Within r²SCAN, zinc blende GaN with Be on 12.5% of the cation sites and Ge on 12.5% of the cation sites (stress-free, one quasi-random Ga36Be6Ge6N48 cell) (remark: not checked against measurements) is found to have an energy difference from the wurtzite phase, E − E<sub>wurtzite</sub> of -15.0 meV per formula unit.

The band of the twist of NH2 bonded to two Hf (mixed with the wag of NH2 bonded to two Hf; 3 modes per cell) at the reacting site before the step N-H* + HfCl4 → N-HfCl3* + HCl on aminated monoclinic HfO2(001), with 3.8 bridging NH2 and 3.8 bridging OH per nm² (1.1 nm² cell) was studied in r2SCAN+rVV10 (remark: such values missed their lab check in r2SCAN+rVV10), where its intensity-weighted ⟨ν̃_harm⟩ equals 688 cm-1.

(11-20) cleavage of hexagonal zinc [P6<sub>3</sub>/mmc] (fracture between adjacent planes of atoms initially 1.30 Å apart) was studied in r2SCAN+rVV10 on r2SCAN geometries (remark: not checked against measurements; may depend on the slab's thickness), where its relaxed work of separation W<sub>sep</sub> in the 1×1 surface cell (both surfaces combined) equals 2.49 J/m2.

Within r²SCAN, Na diffusion by exchange with a vacancy in cubic IrAl [Pm-3m] (substitutional on the Al site, paired with V_Al) is found to have a q<sub>Bader</sub>(Na) at the transition state of 0.76 e, a local magnetic moment on Na in the transition state of 0 μ_B, a transition-state relaxation volume of 2.9 Å³, a nearest sodium-iridium distance at the transition state of 2.65 Å and a nearest sodium-aluminum distance at the transition state of 2.95 Å.

Within DD-r2SCAN, an Ir-for-In substitution in indium(III) phosphide (energetically preferred configuration in each charge state) (remark: the spin is unsure) is found to have a relaxation volume ΔV<sub>rel</sub> of the -1 charge state, Fermi energy at the valence band edge of -15.0 Å³, a V<sub>rel</sub> (q = -1, E<sub>F</sub> = CBM) of -29.1 Å³, a gradient of formation energy against tensile biaxial strain, (001) plane, charge -1, p-type limit (E<sub>F</sub> at VBM) of 61 meV/% and a rate of change of formation energy with axial tensile strain, stress applied along [110] only, charge -1, electron chemical potential at the valence band maximum of 30 meV/%.

A surface In atom (bonded to 3 O, and to N of the adsorbate; 1.0 Å below the adsorbate-free surface's top heavy atom) beside the adsorbed product of the step Hf(NMe2)3* → Hf(NMe2)2* + NMe2* (earlier: Hf(NMe2)4 dissociates at its bond to NMe2) on pristine am-InGaZnO<sub>4</sub> surface (at a coverage of 0.86/nm²) was studied in r2SCAN on r2SCAN+rVV10 geometries (remark: one small patch, and a learned potential made the glass; the product may have lower forms), where its ground-state Bader charge of In equals 1.83 e and its Bader charge of In with the core hole (hole charge included) equals 2.25 e.

An Y-for-Nb substitution in tetragonal Nb<sub>4</sub>N<sub>3</sub> [I4/mmm] (lowest-energy inequivalent site, rich limits bounded by the elemental phases or spontaneous vacancy formation, competing compounds not considered) was studied in RPBE on r2SCAN geometries (remark: not checked against measurements), where its Y impurity formation energy in the Nb-rich limit, referenced to bulk Y equals -0.45 eV and its Y impurity formation energy in the N-rich limit, referenced to bulk Y equals -1.82 eV.

the reaction ZrHCpCl2* → ZrCpCl2* + H* on Al-terminated D023-ZrAl3(110) was studied in RPBE//rev-vdW-DF2, where its activation energy from the adsorbed reactant equals 0.46 eV.

Within harmonic transition-state theory on RPBE//rev-vdW-DF2, the decomposition of surface-bound NH<sub>3</sub> to surface-bound NH<sub>2</sub> and H on Ru(10-15) with 8.9 coadsorbed NH per nm² (cell cross-section 1.35 nm^2) is found to have a log10 of the forward rate constant in s⁻¹ at 200 °C of 2.1, a log10 of the forward rate constant in s⁻¹ at 300 °C of 4.2, a log10 of the forward rate constant in s⁻¹ at 400 °C of 5.7, a log10 of the reverse rate constant in s⁻¹ at 300 °C, per site at unit coverages of 0.4 and a log₁₀ of the reaction probability per gas-surface collision at 300 °C, without blocking by the layer of -13.0.

O<sub>3</sub> on H-precovered Co(0001) at one monolayer, H in fcc hollows (molecular adsorbate, areal density 1.19 nm⁻²) was studied in r2SCAN+rVV10 (remark: not checked against measurements; at best metastable, as a reacted form is lower in r2SCAN+rVV10), where its E<sub>ads</sub> (negative for stable adsorption) equals -1.42 eV.

Within r²SCAN, In-doped polar orthorhombic HfO<sub>2</sub> (Pca2₁) with In on 6.25% of cation sites and charge-compensating vacancies on 1.56% of O sites ((001) film, biaxial strain ε = 0%, one Hf<sub>30</sub>In<sub>2</sub>O<sub>63</sub> quasirandom cell, lowest-lying unconstrained +P to −P path found, 32 f.u.) (remark: not checked against measurements; the path passes a structure below both polar states) is found to have a polarization switching barrier of 39.1 meV per formula unit.

Within RPBE//r2SCAN+rVV10, the etch step (*O)SiCl3 + HCl(g) → *OH + SiCl4(g) (HCl breaking the last Si-O back bond; once the site has reacted with 1 HCl) on hydroxylated α-quartz SiO<sub>2</sub>(0001) (9.7 geminal silanols/nm²) (supercell cross-section 1.44 nm²) (remark: not checked against measurements) is found to have a binding energy of the reactant to the surface (negative if bound) of 0.02 eV, a reaction energy from separated reactants to separated products of -1.29 eV, an energy of reaction from infinitely separated reactants to surface-bound products prior to desorption of -0.96 eV and a desorption energy of the gas-phase product of -0.33 eV.

Within r2SCAN ΔSCF on r2SCAN+rVV10 geometries, an N atom (bonded to 2 C and W, and to Si of the surface; one of 2 alike) of intact adsorbed W(NtBu)2(NMe2)2 on clean (010) face of orthorhombic NiSi (Pnma, shortest axis b) (at a coverage of 0.44/nm²) (remark: its lab check passed, but had no case like this; the thin slab distorts; the surface is metastable, as it has a lower form; partly dissociated, with a bond stretched by over 18%) is found to have a N 1s core-level binding energy relative to E<sub>F</sub> (calibrated against one experimental peak) of 399.17 eV.

RuF5* → RuF4* + F* on RuAl(100), Al-terminated, 5.6 CH3 nm⁻² precoverage (slab cell with a surface area of 1.07 nm²) was studied in harmonic transition-state theory on r2SCAN+rVV10//rev-vdW-DF2 (remark: the same calculation in rev-vdW-DF2 missed its lab check on clean surfaces' barriers; the layer rearranges into a higher form than its reference, and a lower one may exist), where its log10 of the forward rate constant in s⁻¹ at 200 °C equals 6.1, its log10 of the forward rate constant in s⁻¹ at 300 °C equals 7.4, its log10 of the forward rate constant in s⁻¹ at 400 °C equals 8.3 and its log10 of the reverse rate constant in s⁻¹ at 300 °C, per site at unit coverages equals -7.4.

A Ni-for-Al substitution in cubic InAl<sub>3</sub>P<sub>4</sub> [P-43m] (alloy with ordered site occupancies) was studied in DD-RSH-CAM (remark: this method missed its lab check on levels), where its PL band width W(300 K) for electron capture by the 0 state equals 0.23 eV.

Within LAK on r2SCAN geometries, a Ga atom (bonded to 4 O; to 5 O without the defect; 2.93 Å from the defect) at interstitial H (charge +1; as a hydroxyl; nearest metals Ga at 2.4 Å, Ga at 2.6 Å, Ga at 2.9 Å, Ga at 2.9 Å and In at 3.1 Å) in amorphous oxide of In and Ga in the atomic ratio 1:5 (remark: such values missed their lab check; a learned potential made the glass; includes a lasting rearrangement of the glass) is found to have a ⁷¹Ga NMR quadrupolar coupling parameter C_Q of 23.1 MHz.

Within LDA on r2SCAN+rVV10 geometries, an unsupported 6-cation-layer (111) slab cleaved from ferroelectric o-HfO<sub>2</sub> (Pca21) (polar c axis, 1 × 2 in-plane cell, 2 OH⁻/H⁺ pairs (OH⁻ added to the positive face, H⁺ to the negative face), Si_Hf doping at 1 per 90 Å² cell, dopants in the middle layers) (remark: not checked against measurements; sensitive to the arrangement of H; its sign can depend on which middle layer the dopants took) is found to have a ΔE<sub>vac</sub>(doped) − ΔE<sub>vac</sub>(undoped) with ΔE<sub>vac</sub> taken as positive minus negative polar face of -0.10 eV.

Within r²SCAN, ZB ZnS containing 16.7% calcium (cation basis) (zero external stress, random alloy modelled by one Zn<sub>40</sub>Ca<sub>8</sub>S<sub>48</sub> SQS) (remark: not checked against measurements) is found to have an energy difference from the wurtzite phase, E − E<sub>wurtzite</sub> of 9.8 meV per formula unit.

Within HSE06 ΔSCF on r2SCAN+rVV10 geometries, an Al atom (in C4H10Al; bonded to 2 C, and to 2 O of the surface) of the adsorbed product of the step O-H* + AlEt3 → O-AlEt2* + C2H6 on amorphous Ta<sub>2</sub>O<sub>5</sub> with a surface OH density of 4.7 nm⁻² (at a coverage of 0.79/nm²) (remark: its lab check passed, but had no case like this; one small patch, and a learned potential made the glass; the surface is metastable, as it has a lower form; its calibration, in a metal, may not carry over; the product may have lower forms) is found to have an Al 2p3/2 core ionization energy (relative to the vacuum level of the surface with no adsorbate, calibrated using one experimental peak) of 76.99 eV.

Within HSE06, a Ta-for-Ga substitution in CuAu-I ordered InGaAs<sub>2</sub> [P-4m2] (total magnetization (μB): 0 for q = +2, 1 for q = +1) is found to have a total mass-weighted distortion ΔQ (+2/+1) of 1.49 amu^½ Å and a maximum atomic displacement between charge states +2 and +1 of 0.05 Å.

The ligand transfer F* + TiCl4 → Cl* + TiFCl3, which hands Cl to a top Cd atom (originally bonded to 7 F) on CdF2(111) (1.50 nm² cell) was studied in transition-state theory on r2SCAN+rVV10 (remark: this method missed its lab check on barriers; a higher saddle may lie on the way; the products lie above the transition state), where its base-10 logarithm of the forward rate constant in s⁻¹ at 150 °C, with the adsorbed state as the initial state equals 6.5, its base-10 logarithm of the forward rate constant in s⁻¹ at 250 °C, with the adsorbed state as the initial state equals 7.8 and its base-10 logarithm of the forward rate constant in s⁻¹ at 350 °C, with the adsorbed state as the initial state equals 8.7.

α-Ga<sub>2</sub>O<sub>3</sub>:Si (R-3c) with Si_Ga on 3.12% of Ga sites, 1.3×10²¹ cm⁻³ (neutral dopants in a periodic supercell, undoped r2SCAN lattice parameters, without SOC) was studied in TASK on r2SCAN geometries (remark: not checked against measurements), where its carrier group velocity at the Fermi surface divided by that of the pristine host band, corrected for the array's zone folding equals 0.99, its Bloch character of the unfolded band at the Fermi energy equals 99 %, its fraction of the band's weight on silicon at the Fermi surface equals 0.7 % and its host band weight on the substitution site before doping (at the Fermi surface) equals 1.7 %.

Within DD-PBE0 on HSE06 geometries, an Al–C defect pair (Al<sub>Si</sub>–C<sub>Si</sub>) in 3C-silicon carbide (3C polytype, charge 0, spin 1/2, about Cs symmetry, nucleus: C with 3 Si at 1.85 to 1.87 Å and 1 Al at 1.95 Å, 3.27 Å from the atom with the most spin, mean of 2 alike) is found to have an isotropic HFCC for ¹³C of 6.31 MHz, a b(¹³C) (where A∥ = a + 2b) of 5.95 MHz and an integrated spin magnetization in the atom's Voronoi volume of 0.054 electrons.

An In atom (bonded to 5 O; to 6 O without the defect; 2.89 Å from the defect) at an O vacancy (charge 0; the missing O was bonded to 1 In and 2 Ga; nearest metals Ga at 1.5 Å, Ga at 1.8 Å, In at 2.9 Å, In at 2.9 Å and Zn at 3.2 Å) in amorphous phase of In-Ga-Zn-O with 1:2:1 cation stoichiometry was studied in LAK on r2SCAN geometries (remark: such values missed their lab check, which had only other elements; a learned potential made the glass), where its ¹¹⁵In quadrupole coupling C_Q (eQV_zz/h) equals 333 MHz.